DFT results

Calculations on the etch step (*O)SiF3 + HF(g) → *OH + SiF4(g) (HF breaking the last Si-O back bond, with a neighbouring group of the surface as the proton's relay; once the site has reacted with 2 HF) on amorphous SiO2 surface with 1.4 free OH/nm² (at the Si atom initially coordinated to three F at 1.56, 1.57 and 1.58 Å and one O at 1.59 Å, breaking the 1.59 Å bond, 1.45 nm² supercell) with r2SCAN+rVV10 (remark: one patch of a glass that a learned potential made; one site of one small amorphous model; the surface is metastable, as it has a lower form) yield a length of the new O-H bond in the product (shorter of two) of 0.96 Å and a length of the new O-H bond in the product (longer of two) of 0.96 Å.